Simulation summary

C₇H₈Br₂ (space group P1̄) by HSE → calculated E_g^dir 2.82 eV, calculated band gap including spin-orbit coupling 2.69 eV
FeN (space group Pmmn) by r²SCAN → calculated E_g^dir 0.57 eV
BaYbCo₄O₇ (space group Cc) by r2SCAN+U → calculated E_g^dir 0.53 eV, calculated band gap including spin-orbit coupling 0.54 eV
Sr₃Cr₂O₈ (space group P1) by HSE → calculated E_g^dir 2.34 eV